Calculated properties

| Formula | Symmetry | System | Theory | Result |
|---|---|---|---|---|
| beta-WB | Cmcm | -2.4% uniaxial strain along [010] | r2SCAN+rVV10 | N(E) within ~0.2 eV of EF 0.357 states/eV per atom; average Fermi velocity 7.177 10⁵ m/s |
| Al4N2PSb | Pm, no. 6 | +1.5% uniaxial strain along [001] | HSE06 | N(E) within ~0.2 eV of EF 0.097 states/eV per atom |
| In2Cu6N | Fm-3m, no. 225 | on the lattice of Ni6In2N | r2SCAN+SOC | N(E) within ~0.2 eV of EF 0.460 states/eV per atom |
| ordered LaCuGe0.5Si0.5 | P4mm, no. 99 | - | PBEsol | N(E) within ~0.2 eV of EF 0.643 states/eV per atom; G_VRH 35.85 GPa; E_VRH 91.07 GPa; second-order elastic constant C11 121.3 GPa; second-order elastic constant C12 25.73 GPa; second-order elastic constant C13 48.43 GPa |
| Hf3ScO2S2 | P3m1, no. 156 | on the lattice of ScHf3C2S2 | BEEF-vdW | N(E) within ~0.2 eV of EF 0.771 states/eV per atom |
| CoRuTa | P6_3/mmc, no. 194 | -1.5% uniaxial strain along [0001] | PBEsol | N(E) within ~0.2 eV of EF 0.651 states/eV per atom; ΔE vs. the undeformed cell 3.932 meV per atom; uniaxial normal stress (compression negative) -6.429 GPa |
| ScPd2Sb | I4/mmm | - | LDA | N(E) within ~0.2 eV of EF 0.213 states/eV per atom; average Fermi velocity 3.284 10⁵ m/s |
| TaRhAu2 | P4/mmm | - | HSE06 | N(E) within ~0.2 eV of EF 0.762 states/eV per atom; average Fermi velocity 4.147 10⁵ m/s |
| AlB2-type NbB2 | - | - | r2SCAN | N(E) within ~0.2 eV of EF 0.330 states/eV per atom; average Fermi velocity 8.556 10⁵ m/s |
| Cu4NbZn | F-43m, no. 216 | on the lattice of MgNbCu4 | PBEsol | N(E) within ~0.2 eV of EF 0.875 states/eV per atom |
| ordered IrIn0.5Ga0.5 | P4/mmm, no. 123 | - | LDA | N(E) within ~0.2 eV of EF 0.304 states/eV per atom; G_VRH 81.59 GPa; E_VRH 218.4 GPa; second-order elastic constant C11 372.4 GPa; second-order elastic constant C12 122.1 GPa; second-order elastic constant C13 185.2 GPa |
| NiCu | P-6m2 | on the lattice of PdCu | r2SCAN | N(E) within ~0.2 eV of EF 0.942 states/eV per atom; average Fermi velocity 3.849 10⁵ m/s; spin polarisation of the electronic states near the Fermi level -62.26 %; largest local magnetic moment (spin contribution) 0.692 Bohr magnetons; Drude plasma energy ħω_p averaged over directions 6.336 eV; basal-plane Drude plasma energy ħω_p 6.250 eV |
| RhTi3 | Cmcm, no. 63 | - | r2SCAN+SOC | N(E) within ~0.2 eV of EF 0.838 states/eV per atom |
| MoSi2C3 | I-4m2, no. 119 | - | PBEsol | N(E) within ~0.2 eV of EF 0.498 states/eV per atom; G_VRH 84.86 GPa; E_VRH 225.5 GPa; second-order elastic constant C11 366.2 GPa; second-order elastic constant C12 102.9 GPa; second-order elastic constant C13 169.4 GPa |
| GaSr2Ge | Amm2, no. 38 | on the lattice of Ca2GaGe | MN12-L | N(E) within ~0.2 eV of EF 0.412 states/eV per atom; average Fermi velocity 3.005 10⁵ m/s |
| PdHf8 | I4/mmm, no. 139 | at 3 GPa | r2SCAN+SOC | N(E) within ~0.2 eV of EF 1.317 states/eV per atom |